formula	symmetry	system	method	result	experiment
Ag6Al5	Cm	neutral missing aluminum atom (next to 4 Ag and 8 Al), 33-atom supercell, Al-rich conditions	SevenNet-0 (machine-learned potential)	formation energy 0.40 eV	-
Te (tellurium)	P2_12_12_1	(010) facet, 4.2 Å thick	GGA-PBEsol	ionization energy 4.82 eV	Te (P3121): ionisation energy = 4.9 eV (sum of gap and electron affinity)